Calculated properties

Task: estimate the r²SCAN+rVV10 result for ScSn3Bi5 (#1).
Answer: ρ_calc 8.60 g/cm3, decomposition energy ΔEd (compound minus competing phases) 64 meV per atom, E_coh 3.17 eV per atom and Fermi-level density of states 0.38 per eV per atom

Q: What does r²SCAN give for Mg7Si2Sb2 (#35)?
A: The ρ_calc is 2.87 g/cm3, the decomposition energy ΔEd (compound minus competing phases) is 48 meV per atom and the E_coh is 2.70 eV per atom.

Q: What does r²SCAN give for Ca3RuInP4 (#129)?
A: The ρ_calc is 3.77 g/cm3, the decomposition energy ΔEd (compound minus competing phases) is 336 meV per atom, the E_coh is 3.91 eV per atom and the Fermi-level density of states is 0.57 per eV per atom.

Q: What does r²SCAN+U give for Cu3NiO4 (#2)?
A: The ρ_calc is 6.62 g/cm3 and the decomposition energy ΔEd (compound minus competing phases) is 47 meV per atom.

Q: What does r²SCAN give for Y3SnH4 (P4/mmm)?
A: The ρ_calc is 5.29 g/cm3, the E_coh is 3.93 eV per atom and the Fermi-level density of states is 0.263 per eV per atom.

Task: estimate the rev-vdW-DF2 result for Te2S4 (#36).
Answer: ρ_calc 4.06 g/cm3 and decomposition energy ΔEd (compound minus competing phases) 37 meV per atom

Task: estimate the r²SCAN result for Sc2Ag (I4/mmm).
Answer: ρ_calc 5.07 g/cm3, E_coh 3.79 eV per atom and Fermi-level density of states 0.832 per eV per atom

Q: What does r²SCAN+rVV10 give for HfSiF8 (#62)?
A: The ρ_calc is 5.38 g/cm3 and the E_coh is 5.54 eV per atom.